{"compound": "C2/c YNbO4(010) on a Fm-3m SrO(100) substrate", "method": "r²SCAN+rVV10", "interfacial work of separation [J m-2]": 1.09, "smallest cross-interface atomic separation [Å]": 2.33, "potential step due to the interface dipole [eV]": 2.50}
{"compound": "P6/mmm MgB2(10-11) on a Fm-3m TiC(100) substrate", "method": "r²SCAN+rVV10", "interfacial work of separation [J m-2]": 2.78, "smallest cross-interface atomic separation [Å]": 1.58, "ΔΦ (MgB2 relative to TiC) [eV]": -0.947}
{"compound": "Immm Nb3B4(001) on a Fm-3m TiN(100) substrate", "method": "r²SCAN+rVV10", "interfacial work of separation [J m-2]": 2.48, "smallest cross-interface atomic separation [Å]": 2.28, "ΔΦ (Nb3B4 relative to TiN) [eV]": 1.40}
{"compound": "P-3m1 BaMg2Sb2(0001) on I-42d CuGaSe2(110)", "method": "r²SCAN+rVV10", "interfacial work of separation [J m-2]": 0.688, "smallest cross-interface atomic separation [Å]": 2.50, "potential step due to the interface dipole [eV]": -1.32}
{"compound": "P213 RuSi(100) on P42/mnm MgF2(100)", "method": "r²SCAN+rVV10", "interfacial work of separation [J m-2]": 0.584, "smallest cross-interface atomic separation [Å]": 2.22, "potential step due to the interface dipole [eV]": -0.268}
{"compound": "Cmc2_1 Ge2ON2(110) on a F-43m SiGe(110) substrate", "method": "r²SCAN+rVV10", "interfacial work of separation [J m-2]": 1.94, "smallest cross-interface atomic separation [Å]": 1.75, "potential step due to the interface dipole [eV]": 0.140}
{"compound": "I4/mmm NbPd3(001) on Fm-3m CaS(100)", "method": "r²SCAN+rVV10", "remark": "this method failed a lab check: work of separation", "interfacial work of separation [J m-2]": 2.13}
{"compound": "Cmc2_1 Bi2GeO5(100) on a Pm-3m SrTiO3(100) substrate", "method": "r²SCAN+rVV10", "interfacial work of separation [J m-2]": 1.72, "smallest cross-interface atomic separation [Å]": 1.96, "potential step due to the interface dipole [eV]": 0.536}